Computed values

1. C5H7N3O2S [P2_1/c]: r2SCAN+rVV10 shifted to the HSE06 gap long-wavelength refractive index 1.74, high-frequency dielectric constant 3.04, index of refraction n for 589 nm light 1.78, static electronic birefringence 0.058, double refraction for 589 nm light 0.054, V-number 29
2. Cu2RhTeO6 [P-1]: r2SCAN shifted to the HSE06 gap long-wavelength refractive index 2.64, high-frequency dielectric constant 6.96, index of refraction n for 589 nm light 2.42, static electronic birefringence 0.519, double refraction for 589 nm light 0.549, direct-transition absorption onset at α = 1 × 10⁴ cm⁻¹ 1.48 eV